Task: estimate the PBE result for tetragonal BiNaRb2Cl6 (P4/mmm) (-1% (001) biaxial strain).
Answer: lattice constant a 5.407 Å, c-axis lattice parameter 11.48 Å, theoretical density 3.046 g/cc, nearest-neighbor distance averaged over all atoms 2.834 Å, minimum first-shell coordination distance d_min of Cl 2.680 Å and d_max from Cl to its first coordination shell 2.704 Å

Task: estimate the PET-OMat-S (machine-learned potential) result for a two-dimensional (2D) nanosheet of TiSSe (lattice parameters set to HfSSe values).
Answer: wavenumber of the lowest-lying optical phonon at the Brillouin zone centre (negative if imaginary) -69.60 cm⁻¹

Q: What does PBEsol give for monoclinic Ni4SiTi3 (Pm)?
A: The average first-shell bond length around the Ti site is 2.527 Å.

Task: estimate the PBE result for monoclinic SiZrO4 (P21).
Answer: theoretical density 4.943 g/cc, nearest-neighbor distance averaged over all atoms 1.796 Å, lattice constant a 5.045 Å, b-axis lattice constant 4.840 Å, c-axis lattice parameter 5.085 Å and angle between the a and c axes of the conventional cell 97.34 degrees
In the lab, SiZrO4 (phase not stated) shows a density of 4.7 g/cm³.